First-principles data

Within PBEsol, MgV2O6 (magnesium metavanadate) [C2/m, #12] (-2.4% uniaxial deformation along [100]) is found to have a mean long-wavelength refractive index of 2.045.
CoCuPd8 [Cmmm] (at 9 GPa) was studied in EAM (force field), where its mean atomic volume equals 13.5 Å³ per atom.
Within HSE06, Ge3Te [P4/mmm] (remark: doubtful) is found to have a density of states N(E) averaged over approximately E_F ± 0.2 eV of 0.375 states/eV per atom and a mean magnitude of the group velocity on the Fermi surface of 7.978 10⁵ m/s.
Al2InN3 [P3m1, #156] (under 3 GPa) was studied in HSE06, where its theoretical minimum direct band gap equals 2.371 eV.
Within PBEsol, AgMgBa [I4/mmm, #139] is found to have an intrinsic resistivity at 300 K of 30.8 uOhm cm.
TiTlAuAg2O4 [P-42m, #111] was studied in HSE12, where its frequency of the lowest Γ-point optical mode (negative values denote imaginary frequencies) equals -108.0 1/cm.
Hg2GePbBi4 [I-4, #82] was studied in PBEsol (remark: without LO-TO splitting), where its maximum zone-center phonon frequency (no LO-TO splitting) equals 174 1/cm.
Within r²SCAN, Al2AgAu2Mg [P-3m1, #164] is found to have a heat of formation of -0.38 eV atom⁻¹.
Experiment gives AgAlSe2 (chalcopyrite, I-42d) a density of 5.07 g/cm³ (X-ray). Within r²SCAN, AgAlSe2 (silver aluminium selenide) [R-3m, #166] is found to have a theoretical density of 6.059 g/cc, an average distance from each atom to its closest neighbor of 2.654 Å, a lattice constant a of 3.717 Å, a lattice constant c of 20.12 Å and a ⟨d⟩ from the Al site to its 6 NNs of 2.577 Å.
Sr4O2SBr2 [C2/m, #12] was studied in HISS, where its theoretical band gap equals 4.06 eV.
SnPb [R-3m, #166] (-2% uniaxial deformation along [1-100]) was studied in r²SCAN, where its lattice constant c equals 47.02 Å, its theoretical density equals 7.043 g/cc, its average distance from each atom to its closest neighbor equals 2.897 Å, its smallest first-neighbour distance of tin equals 2.841 Å, its longest center-to-vertex distance in the Sn coordination polyhedron equals 2.928 Å and its mean ε_trans equals 0.618 %.
CaC6 [R-3m, #166] was studied in vdW-DF3-opt1, where its heat of formation equals -0.11 eV atom⁻¹.